At the DFT-PBEsol level, Hg2Mo2NiIr3 in #107 shows an E_f of -0.01 eV per atom.
According to r2SCAN+D3(BJ), Sn2SSe3 in Pmn21 has a computed minimum vertical band gap of 0.974 eV.